LDA predicts that La2Sc2InN5 (lanthanum scandium indium nitride) [C2/m] has a ρ of 6.619 g/cm^3, a mean nearest-neighbor separation of 2.292 Å, a lattice parameter along the a axis of 11.07 Å, a unit cell dimension b of 3.368 Å, a c of 8.417 Å and a lattice angle β of the conventional cell of 117.9 deg.